Simulation summary

crystal; symmetry; system; method; remark; result
tetragonal FeCo₇; P4/mmm; -; r2SCAN; -; computed energy band gap 0.00 eV
GaBiSe2; R-3m; -; GAM; -; volume 30.5 Å³/atom
Pd2Ni; I4/mmm; spins alternating (110) planes; PBEsol; -; "density of states N(E) averaged over approximately E_F ± 0.4 eV 1.777 states/eV per atom; largest local magnetic moment (spin contribution) 0.692 μ_B; total energy relative to the FM-initialised calculation 63.02 meV per Ni atom"
cubic double perovskite Ba₂ZnUO₆; -; -; LAK; -; computed minimum vertical band gap 2.144 eV
RbMg4PAs2; P4/mmm; -; PBEsol; -; compression modulus 29 GPa
monoclinic Ag₃TiF₇; Cm; -; AM05; -; computed minimum vertical band gap 1.440 eV
tetragonal UNiSb₂; P4/nmm; -; r2SCAN; not the ground state; computed energy band gap 0.00 eV
VTaS4; P2/c; -; PBEsol; -; ⟨d_NN⟩ (S site, 3-fold coordination) 2.381 Å